DFT results

At the r2SCAN+rVV10 level, the (110) surface of SbO(PO₄) (C2/c) shows a semilocal electron affinity of 7.47 eV and a semilocal ionisation energy of 11.20 eV.
At the r2SCAN+U level, NiAu₂GeO₄ (P2/m) shows a calculated band gap of 0.18 eV.
According to r2SCAN, C15 ScAl₂ (Fd3̄m) has a bulk modulus of 95 GPa.
According to a fit to the RPA's screening (on r2SCAN's bands), Na₃Sr₂TaO₆ (Fddd) has an inverse range of the screening of 1.34 Å⁻¹.